We ran MACE-MPA-0 (machine-learned potential) on GaInNSb (Pmm2) (remark: doubtful: it relaxed to a cell whose proportions differ from the given one's by over 8%) and found that its shear modulus (Hill average) is 13.36 GPa and its Young's modulus (Hill average) is 37.19 GPa.
We ran PET-OMat-S (machine-learned potential) on LiBeP (P4/nmm) and found that its shear modulus (Hill average) is 45.62 GPa, its Young's modulus (Hill average) is 108.8 GPa, its elastic constant C11 is 165.2 GPa, its elastic constant C12 is 2.90 GPa, its elastic constant C13 is 20.77 GPa and its elastic constant C33 is 114.8 GPa.
When GaAgCl$_4$ (C2/m) is calculated with MACE-MPA-0+D3(BJ) (machine-learned potential), the shear modulus (Hill average) is 8.14 GPa, the Young's modulus (Hill average) is 21.29 GPa and the Poisson's ratio (Hill average) is 0.308.
When InSb (F-43m) (on the lattice of GaSb) is calculated with LDA, the shear modulus (Hill average) is 19.12 GPa, the Young's modulus (Hill average) is 54.16 GPa, the elastic constant C11 is 123.4 GPa, the elastic constant C12 is 100.6 GPa and the elastic constant C44 is 26.99 GPa. As measured, unstrained InSb (zincblende, F-43m) has a shear modulus of 24.2 GPa (isotropic polycrystal average) and a Young's modulus of 61.9 GPa (isotropic polycrystal average).
When PbZrBa$_2$O$_6$ (P4/mmm) is calculated with r2SCAN, the shear modulus (Hill average) is 87.51 GPa, the Young's modulus (Hill average) is 219.4 GPa, the elastic constant C11 is 290.3 GPa, the elastic constant C12 is 76.38 GPa and the elastic constant C13 is 77.37 GPa.
When Na$_3$Cl$_2$Br (P$\bar{6}$m2) is calculated with SevenNet-0 (machine-learned potential), the shear modulus (Hill average) is 9.48 GPa, the Young's modulus (Hill average) is 24.76 GPa, the elastic constant C11 is 35.99 GPa, the elastic constant C12 is 14.67 GPa, the elastic constant C13 is 10.23 GPa and the elastic constant C33 is 49.90 GPa.
We ran CHGNet 0.3.0 (machine-learned potential) on cubic perovskite ZrSrO$_3$ and found that its shear modulus (Hill average) is 62.56 GPa, its Young's modulus (Hill average) is 164.6 GPa, its elastic constant C11 is 284.6 GPa, its elastic constant C12 is 81.20 GPa, its elastic constant C44 is 44.70 GPa and its Poisson's ratio (Hill average) is 0.316. When ZrSrO3 (Pnma) is measured, the Poisson's ratio is 0.25. When ZrSrO3 (perovskite, Pnma) is measured, the Young's modulus is 170 GPa.
We ran LDA on BaAu2Se2 (I4/mmm) and found that its shear modulus (Hill average) is 21.39 GPa, its Young's modulus (Hill average) is 58.78 GPa, its elastic constant C11 is 109.1 GPa, its elastic constant C12 is 58.52 GPa, its elastic constant C13 is 64.68 GPa and its elastic constant C33 is 106.0 GPa.
When AgTaO3 (Cmcm) is calculated with MACE-MPA-0 (machine-learned potential) (remark: doubtful: it relaxed to a cell whose proportions differ from the given one's by over 8%), the shear modulus (Hill average) is 8.98 GPa, the Young's modulus (Hill average) is 25.81 GPa, the Poisson's ratio (Hill average) is 0.438, the longitudinal speed of sound in a polycrystal is 3.648 km/s, the transverse speed of sound in a polycrystal is 1.214 km/s and the elastic Debye temperature is 155.9 K.
We ran PET-MAD-S 1.6+D3(BJ) (machine-learned potential) on LiSbS$_2$ (P$\bar{3}$m1) and found that its shear modulus (Hill average) is 28.24 GPa, its Young's modulus (Hill average) is 70.79 GPa, its elastic constant C11 is 97.38 GPa, its elastic constant C12 is 31.02 GPa, its elastic constant C13 is 21.70 GPa and its elastic constant C33 is 88.21 GPa.
We ran PW91 on KMgSb (P4/nmm) (on the lattice of KMgBi) and found that its shear modulus (Hill average) is 12.94 GPa, its Young's modulus (Hill average) is 30.91 GPa, its elastic constant C11 is 45.70 GPa, its elastic constant C12 is 3.64 GPa and its elastic constant C13 is 8.54 GPa.
We ran PET-OMat-S+D3(BJ) (machine-learned potential) on ordered AlAs$_{0.5}$Sb$_{0.5}$ (R3m) and found that its shear modulus (Hill average) is 31.60 GPa, its Young's modulus (Hill average) is 80.87 GPa, its elastic constant C11 is 107.4 GPa, its elastic constant C12 is 38.52 GPa, its elastic constant C13 is 34.63 GPa and its elastic constant C33 is 120.2 GPa.
We ran PET-OMat-S (machine-learned potential) on Sn (Fm$\bar{3}$m) and found that its shear modulus (Hill average) is 7.54 GPa, its Young's modulus (Hill average) is 21.47 GPa, its elastic constant C11 is 51.66 GPa, its elastic constant C12 is 43.89 GPa and its elastic constant C44 is 11.73 GPa. As measured, Sn (I41/amd) has a Young's modulus of 53.94 GPa (polycrystal, 298 K). As measured, Sn (β, I41/amd) has a shear modulus of 18.4 GPa (293 K).
We ran MACE-MPA-0 (machine-learned potential) on CrHf$_2$N$_3$ (C2/m) (C2/m order) and found that its shear modulus (Hill average) is 87.79 GPa, its Young's modulus (Hill average) is 230.8 GPa, its highest zone-centre vibration of the computed cell is 525.1 cm⁻¹, its energy relative to the C2/c order is 22.99 meV/atom, its Poisson's ratio (Hill average) is 0.314 and its longitudinal speed of sound in a polycrystal is 5.269 km/s.
We ran rev-vdW-DF2 on BaBrI (P3m1) and found that its shear modulus (Hill average) is 5.07 GPa, its Young's modulus (Hill average) is 13.34 GPa, its elastic constant C11 is 28.19 GPa, its elastic constant C12 is 10.32 GPa and its elastic constant C13 is 9.27 GPa.
We ran PBEsol on Ti$_2$SnPb$_3$O$_9$ (Pmm2) and found that its shear modulus (Hill average) is 35.25 GPa and its Young's modulus (Hill average) is 95.56 GPa.
We ran PET-MAD-S 1.6 (machine-learned potential) on ZrCuGa2 (P4/nmm) and found that its shear modulus (Hill average) is 46.34 GPa, its Young's modulus (Hill average) is 120.6 GPa, its elastic constant C11 is 156.6 GPa, its elastic constant C12 is 88.08 GPa, its elastic constant C13 is 77.23 GPa and its elastic constant C33 is 123.4 GPa.
We ran PET-OMAD-S+D3(BJ) (machine-learned potential) on In2Ga3AlSb6 (P3m1) and found that its shear modulus (Hill average) is 23.26 GPa, its Young's modulus (Hill average) is 60.52 GPa, its elastic constant C11 is 85.87 GPa, its elastic constant C12 is 34.77 GPa, its elastic constant C13 is 29.46 GPa and its elastic constant C33 is 96.54 GPa.
When Ba4HfZrNb2O12 (P4/mmm) is calculated with SevenNet-0 (machine-learned potential), the shear modulus (Hill average) is 75.75 GPa and the Young's modulus (Hill average) is 195.1 GPa.
When PtRhCo$_2$ (P3m1) is calculated with MACE-MPA-0 (machine-learned potential), the shear modulus (Hill average) is 88.77 GPa, the Young's modulus (Hill average) is 235.1 GPa, the elastic constant C11 is 388.8 GPa, the elastic constant C12 is 169.8 GPa, the elastic constant C13 is 135.1 GPa and the elastic constant C33 is 353.8 GPa.
When ordered MgS$_{0.5}$Se$_{0.5}$ (R$\bar{3}$m) is calculated with SevenNet-0 (machine-learned potential), the shear modulus (Hill average) is 31.51 GPa, the Young's modulus (Hill average) is 81.97 GPa, the elastic constant C11 is 114.4 GPa, the elastic constant C12 is 49.08 GPa, the elastic constant C13 is 43.15 GPa and the elastic constant C33 is 118.1 GPa.
We ran SevenNet-l3i5+D3(BJ) (machine-learned potential) on AlGa$_2$Sc$_3$N$_6$ (Cm) and found that its shear modulus (Hill average) is 53.37 GPa, its Young's modulus (Hill average) is 143.1 GPa, its Poisson's ratio (Hill average) is 0.340, its longitudinal speed of sound in a polycrystal is 7.170 km/s, its transverse speed of sound in a polycrystal is 3.530 km/s and its elastic Debye temperature is 509.1 K.
We ran PET-MAD-S 1.6 (machine-learned potential) on B2 ZnTi (Pm-3m) and found that its shear modulus (Hill average) is 29.37 GPa, its Young's modulus (Hill average) is 81.12 GPa, its elastic constant C11 is 123.0 GPa, its elastic constant C12 is 108.9 GPa, its elastic constant C44 is 67.84 GPa and its Poisson's ratio (Hill average) is 0.381.
We ran SevenNet-l3i5 (machine-learned potential) on VNbHfSi$_6$ (P2) and found that its shear modulus (Hill average) is 67.15 GPa and its Young's modulus (Hill average) is 178.0 GPa.